First-principles data

We ran PBEsol on a (001) slab of MnCo2 intermetallic [No. 63] (7.8-Å-thick slab) (remark: doubtful) and found that its work function is 5.08 eV.

We ran HSE06 on the (100) surface of Nb3B4 [Immm] (4.7 Å film) and found that its work function is 4.33 eV. As measured, Nb3B4 (Immm) has a work function of 3.88 eV (extrapolated to 0 K from linear high-temperature dependence).

We ran vdW-DF2 on a (110) thin film of niobium monoxide (roughly 10 Å in thickness, outermost Nb sites occupied by W) and found that its work function is 4.11 eV.

We ran rMS-RPBEl on a (100) slab of TaPd3 intermetallic [No. 59] (11.3-Å-thick slab) and found that its work function is 4.65 eV.

We ran r²SCAN on a (100) slab of Ir3Pt intermetallic [No. 139] (3.8-Å-thick slab) and found that its work function is 5.78 eV.

When a (101) slab of Ba3Mg2 intermetallic [No. 123] (8.4-Å-thick slab) is calculated with HSE03, the work function is 2.63 eV.

When a (11-20) slab of gadolinium copper germanide GdCuGe [No. 194] (8.4-Å-thick slab) is calculated with HSE06, the work function is 3.77 eV.

We ran PBEsol on a (100) slab of Sc2AgGa2 intermetallic [No. 127] (13.4-Å-thick slab) and found that its work function is 3.71 eV.

When a (101) slab of cesium rhodium arsenide CsRh2As2 [No. 139] (3.8-Å-thick slab) is calculated with TM, the work function is 3.88 eV.

When the ordered Ba0.5Sr0.5PdP (11-20) surface [No. 164] (8.3-Å-thick slab) is calculated with mBEEF, the work function is 3.38 eV.

We ran r²SCAN on a (0001) thin film of Ni2Sn3 intermetallic (roughly 11 Å in thickness, outermost Ni sites occupied by Pd) and found that its work function is 3.99 eV.

When a (100) slab of strontium palladium ruthenium germanide SrPdRuGe2 [No. 119] (4.2-Å-thick slab) is calculated with r²SCAN, the work function is 3.94 eV.